ωB97M-V/C-PCM//B3LYP-D4 predicts that the aqueous cleavage of the P-O bond of PO(OH)2-OPO(OH)2 (a cluster model of phosphosilicate glass) by HF with H3O⁺ (associative mechanism, 3 additional explicit waters, preformed etchant complex at 1 mol/L) (remark: this method missed its lab check) has a Gibbs energy barrier at 25 °C (largest rise from the reactants or any minimum reached first) of 83.7 kJ/mol and a log10 of the Eyring rate per bond in s⁻¹ (25 °C, 1 mol/L of preassociated etchant) of -1.9.
DD-PBE0 on HSE06 geometries predicts that a Co atom occupying a Ga lattice site in ZnGaInO4 [P2/m] (Ga and Zn ordered in rows, charge 0, spin 2, about Cs symmetry, nucleus: Zn with 4 O at 1.98 to 2.01 Å, 3.34 Å from the atom with the most spin, mean of 2 alike) (remark: the isotropic part lacks core polarization) has an isotropic ⁶⁷Zn hyperfine coupling a of 0.82 MHz and an axial ⁶⁷Zn hyperfine coupling b (A∥ = a + 2b) of 0.28 MHz.
HSE06 ΔSCF on r²SCAN+rVV10 geometries predicts that a Cl atom (in ClMoO2; bonded to Mo) of the adsorbed product of the step N-H* + MoO2Cl2 → N-MoO2Cl* + HCl on NH2/H-terminated GaN(10-10) (one NH2 on each top-layer Ga, one H on each top-layer N) (adsorbed at an areal density of 1.01/nm²) (remark: not checked against measurements; the product may have lower forms) has a core-level Cl 2p3/2 binding-energy shift (relative to Cl bonded to Mo in gaseous MoO2Cl2) of -4.02 eV.
rev-vdW-DF2//r²SCAN+rVV10 gives the reaction Mo(PhEt)2 → Mo(PhEt)* + PhEt (Mo(PhEt)2 = bis(ethylbenzene)molybdenum) at a full inhibitor layer of butanal (bound by butanal → C4H8O*; 0.9 per nm²) on a-Si3N4 surface bearing 4.3 NH2 groups and 4.3 NH groups per nm² (1.16 nm² periodic slab model) (remark: not checked against measurements; its edge-sharing tetrahedra may be unusually reactive; one patch of a glass that a learned potential made; the separated products may be too high; the slab has a lower form) a reaction energy (from the separated reactants to the separated products) of 1.51 eV.
hybrid DFT (HSE06) predicts that an orthorhombic Hf0.5Zr0.5O2 MIM capacitor with (111)-oriented TiN electrodes, 5.6 added O atoms per nm² and one Hf replaced by Si (2.0 Å off the electrode's outermost plane at interface 1, site: 7 O, 6.3×10¹³ per cm²) (remark: one site in one model; the defect moves or rebonds away from this site; run without spin; a hybrid's energy for a metal is a doubtful reference; not checked against measurements) has a formation energy at the electrode's Fermi level (against Si and hcp Hf) of 2.46 eV.
PBEsol on rescaled r²SCAN geometries gives a freestanding 1.84-nm-thick (111)-oriented thin film of CoSi2 [Fm-3m] (18 atomic layers, Si termination top and bottom, bulk-truncated d_12(Si–Co) = 0.77 Å, ordered H adatoms (8.2 nm⁻²) on the top face only) a density of states at the Fermi level (per atom of the conductor) of 0.392 states/(eV atom).
PBEsol ΔSCF on r²SCAN+rVV10 geometries gives an F atom (in ClF2; bonded to Cl; F-Cl 1.77 Å) of reacted ClF3 (split into ClF2HO (with OH from the slab, with no bond to the surface) and F (on Si)) on α-cristobalite SiO2(101) with 4.9 single silanols per nm² (coverage 0.61 per nm²) (remark: its lab check passed, but had no case like this; other products may be lower) a core-level F 1s binding energy (from the vacuum level of the adsorbate-free surface, calibrated to one measured line) of 689.87 eV.
RPBE ΔSCF on r²SCAN+rVV10 geometries gives a Cl atom (bonded to 3 W of the surface) of reacted SiHCl3 (split into Cl2HSi (on W) and Cl (on W)) on bare W(110) slab (adsorbed at an areal density of 0.88/nm²) (remark: not checked against measurements; other products may be lower) a core-level Cl 2p3/2 binding-energy shift (relative to Cl bonded to Si in gaseous SiHCl3, after adding the adsorbate-free surface's work function) of -2.17 eV.